DFT results

Within HSE06 hybrid DFT, a neutral Pd-site vacancy (14-fold site) in tetragonal Pd4Bi3 intermetallic (I4/mmm, No. 139) (35-atom cell, Pd-rich growth conditions) (remark: doubtful: it includes the strain energy of another functional's geometry) is found to have an energy of formation of 0.77 eV.

Within SevenNet-0 (machine-learned potential), a neutral Pd antisite on the Fe site (next to 2 Fe, 4 Ni, 4 Pd and 2 Pt) in monoclinic Fe3PtPd2Ni2 intermetallic (Cm, No. 8) (32-atom supercell, referenced to the pure elements) is found to have an energy of formation of 0.40 eV.

A neutral Ge-site vacancy (site 2 of 5) in trigonal Ge11Si (P31m, No. 157) (72-atom cell, Ge-rich growth conditions) was studied in DFT (PBEsol), where its energy of formation equals 2.03 eV.

A neutral Ti-site vacancy in rhombohedral Ti2TaMo2 intermetallic (R-3m, No. 166) (35-atom supercell, referenced to the pure elements) was studied in r2SCAN meta-GGA, where its energy of formation equals 3.24 eV.

Within r2SCAN meta-GGA, a neutral Al interstitial in Sr2Zn7Al (P-4m2) (30-atom cell, from the pure elements) is found to have an energy of formation of 1.03 eV.

A neutral Ir antisite on the La site in tetragonal LaIrAl6 intermetallic (P4/mmm, No. 123) (32-atom supercell, referenced to the pure elements) was studied in HSE06 hybrid DFT (remark: doubtful: it includes the strain energy of another functional's geometry), where its energy of formation equals 4.62 eV.

A neutral Sc-site vacancy (13-fold site) in trigonal Sc6PtSn2 intermetallic (P31m, No. 157) (27-atom supercell, referenced to the pure elements) was studied in r²SCAN-L (remark: doubtful: it includes the strain energy of another functional's geometry), where its energy of formation equals 1.65 eV.

A neutral Ge-site vacancy (site 4 of 8) in monoclinic TaMo2RuGe8 (tantalum molybdenum ruthenium germanide) (Pm, No. 6) (24-atom supercell, referenced to the pure elements) was studied in DFT (PBEsol), where its energy of formation equals 3.05 eV.

A neutral Sn vacancy (next to 2 S and 4 Se) in Sn2SSe3 (Pmn21) (24-atom cell, from the pure elements) was studied in vdW-DF2, where its energy of formation equals 1.90 eV.

Within r2SCAN meta-GGA, a neutral Zn-site vacancy (site 2 of 2) in rhombohedral CdZnO2 (cadmium zinc oxide) (R3m, No. 160) (32-atom supercell, referenced to the pure elements) is found to have an energy of formation of 5.81 eV.

Within DFT (PBEsol), a neutral Ga antisite on the Al site (next to 1 As and 3 Sb) in triclinic Ga2Al2AsSb3 (P1, No. 1) (32-atom supercell, referenced to the pure elements) is found to have an energy of formation of 0.03 eV.

Within PET-OMAD-S (machine-learned potential), a neutral Zn-on-Te antisite (next to 2 Cd and 2 Mg) in Mg2CdZnTe4 (Pmm2) (32-atom cell, from the pure elements) is found to have an energy of formation of 3.35 eV.